At the ωB97M(2)//PBE0-D3(BJ) level, the gas-phase reaction AlH2(NiPr2) → AlH + HNiPr2 (remark: not checked against measurements) shows an enthalpy of reaction at 298 K of 199.6 kJ mol⁻¹.
At the optB88-vdW//rev-vdW-DF2 level, BH3 on the (110) surface of molybdenum precovered with 2.9 (CH3)3CN species per nm² (1.75 nm² cell) (remark: the same calculation in rev-vdW-DF2 missed its lab check on clean surfaces; the clean surface's cell may differ in width) shows a change in adsorption energy relative to the clean surface (positive = weaker binding) of 0.08 eV.